First-principles data

## Mg4Sc6HfZr (space group I4/mmm)
HSE06 results
incompressibility: 58 GPa

## RuV3Zr2(10-10) slab (space group P63/mmc), film thickness 9.0 Å
r2SCAN results
density of states N(E) averaged over approximately EF ± 0.2 eV: 1.184 states/eV per atom

## RbNaPb2As2 (space group P3m1), (11-20) surface, 4.3 Å film
HSE06 results
avg. NN distance rNN: 2.819 Å
vertical distance between the film's topmost and bottommost nuclei: 4.149 Å
minimum atomic pair distance r_min: 2.664 Å

## ordered ZnS0.25Te0.75(100) slab (space group I-42m), film thickness 11.8 Å
HSE06 results
ionization potential: 5.07 eV

## TiWSiC3 (space group P3m1), nitrogen at the carbon position (next to 1 Ti and 3 W), substitution level 1/12
PET-OMAD-S (machine-learned potential) results
substitutional energy: -1.71 eV

## Al3NiPtRh(110) slab (space group P4mm), film thickness 8.3 Å
r2SCAN results
work function φ: 4.87 eV

## FeTaB4(11-20) slab (space group P6/mmm), film thickness 9.3 Å
HSE06 results
remark: doubtful: the cells may be in different spin or electronic states, so their differences needn't come from the stated change
density of states N(E) averaged over approximately EF ± 0.2 eV: 0.255 states/eV per atom

## AlGa5P2As4 (space group Cm)
r2SCAN results
crystallographic density Dx: 4.655 g/cc
avg. NN distance rNN: 2.400 Å
lattice parameter a: 17.25 Å
lattice constant b: 3.957 Å
cell length c: 7.918 Å
conventional unit cell angle β: 103.3 deg

## CoCr2Ge (space group F-43m)
r2SCAN results
remark: doubtful
V/N: 12.9 Å³/atom

## PbCa2Br6, neutral lead-on-calcium antisite in a sheet, 27-atom supercell
HSEsol results
calculated largest gap near EF: 4.252 eV
calculated HOMO-LUMO gap: 4.252 eV

## ZrS2 (space group R-3m), 2D sheet, layer count 2
HISS results
calculated lowest direct band-gap energy E_dir: 3.081 eV
harmonic mean of the directional hole effective masses: 0.285 m_e

## Ge (space group P43212), Cr substituting for Ge (site 1 of 2), 1 in 48
HSE06 results
substitutional energy: 1.91 eV

## MgRh2Zn2 (space group P4/mbm), (100) surface, 13.8 Å film
PET-OMat-S (machine-learned potential) results
surface energy: 1.36 J/m2

## ZrZnAgCuSe4 (space group C2)
r2SCAN results
remark: doubtful: it includes the strain energy of another functional's geometry
mixing energy relative to Cu2ZnZrSe4 and Ag2ZnZrSe4 in the Fmm2 structure: -0.287 meV/atom

## NiAs-type PtSn (space group P63/mmc), Au substituting for Sn, 1 in 16
WC results
remark: doubtful: it includes the strain energy of another functional's geometry
substitutional energy: 1.28 eV

## Ga2Co3Y (space group P6/mmm), zirconium at the yttrium position (6-fold site), substitution level 1/6
HSE06 results
density of states N(E) averaged over approximately EF ± 0.4 eV: 0.305 states/eV per atom
spin polarization near the Fermi level: 0.37 %
M_tot per cell: 26.74 μB
maximum local spin moment: 2.111 μB

## Cu2CaO4 (space group Pmna), cadmium at the copper position, substitution level 1/8
WC results
M_tot per cell: 1 μB
maximum local spin moment: 0.323 μB

## AlSnS2 (space group R-3m), neutral C interstitial, 28-atom cell, from the pure elements
MACE-MPA-0 (machine-learned potential) results
E_f: 3.34 eV

## MnHf2Ba3O9 (space group P-3m1)
r2SCAN results
calculated largest gap near EF: 2.613 eV
calculated HOMO-LUMO gap: 2.613 eV

## Sn3Ir2(100) slab (space group C2/c), film thickness 9.9 Å
r2SCAN results
work function φ: 4.34 eV

## GaSc3 (space group P63/mmc)
r2SCAN+SOC results
density of states N(E) averaged over approximately EF ± 0.2 eV: 1.621 states/eV per atom

## LiFeN (space group Pmn21), (100) surface, 5.7 Å film
PBEsol results
work function φ: 3.42 eV

## Al2NiPd3Zr2 (space group P3m1)
r2SCAN results
calculated Eg: 0.00 eV

## Sc5AlN6 (space group Cmmm), neutral Li interstitial, 24-atom cell
vdW-DF2 results
calculated largest gap near EF: 0.435 eV
calculated HOMO-LUMO gap: 0.000 eV